First-principles data

Formula & Case & Functional & Remark & Result \\
\hline
the reaction Rh(C2H4)(Cp)* → Rh(C2H4)* + (Cp)* on Si-terminated MnP-type RhSi(011) (axes b < a < c) & - & r2SCAN+rVV10//rev-vdW-DF2 & the same calculation in rev-vdW-DF2 missed its lab check; the barrier may be far too high, as the path may not begin at the reactant's lowest pose; DFT didn't follow the whole path & transition-state energy relative to the adsorbed reactant 0.64 eV \\
dissociation of H from adsorbed BH$_{2}$OC(CH$_{3}$)(CHC(CH$_{3}$)(O)), leaving BHOC(CH$_{3}$)(CHC(CH$_{3}$)(O))* with H* also adsorbed, at Mo(110) & - & r2SCAN+rVV10//rev-vdW-DF2 & the same calculation in rev-vdW-DF2 missed its lab check & transition-state energy relative to the adsorbed reactant 0.37 eV; saddle-point energy with respect to the gaseous reactant -3.48 eV \\
reaction Ru(EtCp)(dmpd)* → Ru(cyclo[C(CHCH3)CHCHCHCH])(dmpd)* + H* on Ru(0001) precovered with 7.5 NH per nm² & 1.59 nm² cell, dmpd: 2,4-dimethylpentadienyl & r2SCAN+rVV10//rev-vdW-DF2 & the same calculation in rev-vdW-DF2 missed its lab check on clean surfaces' barriers & transition-state energy relative to the adsorbed reactant 0.79 eV \\
the reaction cyclo[CH(SiCl)CHCHCHCH]* → (Cp)* + SiCl* on Si-terminated Mo3Si(110) & - & optB88-vdW//rev-vdW-DF2 & the same calculation in rev-vdW-DF2 missed its lab check; the barrier may be far too high, as the path may not begin at the reactant's lowest pose & transition-state energy relative to the adsorbed reactant 0.62 eV \\
elementary step CH$_{3}$* → CH$_{2}$* + H* over the silicon-terminated (021) facet of C49-phase TiSi$_{2}$ (axis convention a < c < b) & - & r2SCAN+rVV10//rev-vdW-DF2 & the same calculation in rev-vdW-DF2 missed its lab check & transition-state energy relative to the adsorbed reactant 1.00 eV \\
CH$_{3}$CH$_{2}$CH$_{2}$* dissociation to CH$_{3}$CH$_{2}$CH* + H* at the (111) surface of iridium & - & rev-vdW-DF2 & this method missed its lab check & transition-state energy relative to the adsorbed reactant 0.27 eV \\
RhCl(CO)$_{2}$* dissociation into RhCl(CO)* and CO* on Rh(211) & - & rev-vdW-DF2 & this method missed its lab check; it probably has a faster way to split & transition-state energy relative to the adsorbed reactant 0.04 eV; saddle-point energy with respect to the gaseous reactant -4.34 eV \\
surface reaction CH$_{3}$CHO_ads → CH$_{3}$CO_ads + H_ads on NiSi(111), Ni/Si termination & - & RPBE//rev-vdW-DF2 & - & transition-state energy relative to the adsorbed reactant 0.83 eV; saddle-point energy with respect to the gaseous reactant -0.41 eV \\
surface reaction AlH$_{2}$(CH$_{2}$CHCH$_{2}$)_ads → AlH(CH$_{2}$CHCH$_{2}$)_ads + H_ads on IrAl(110), Al/Ir termination & - & r2SCAN+rVV10//rev-vdW-DF2 & the same calculation in rev-vdW-DF2 missed its lab check; a bond is so stretched that an adsorbate may be little more than its pieces & transition-state energy relative to the adsorbed reactant 0.14 eV \\